DFT results

## InGaO3 in R-3, +2% biaxial strain in the (0001) plane
SevenNet-l3i5+D3(BJ) (machine-learned potential) results
elastic strain energy: 9.796 meV/atom
direction-averaged in-plane stress σ_ip (positive for tension): 6.746 GPa